Simulation summary

bare monoclinic HfO2(-111), S atom (in ClOS; bonded to O and Cl, and to O of the surface) of reacted SOCl2 (split into ClOS (on Hf and O) and Cl (on Hf)), coverage 0.76 per nm²
functional: r2SCAN ΔSCF on r2SCAN+rVV10 geometries
remark: its lab check passed, but had no case like this; other products may be lower; less sure, as electrons probably drifted into a level that the hole pulls down
BE(S 2p3/2) relative to E_vac of the surface prior to adsorption (single-line experimental calibration): 172.61 eV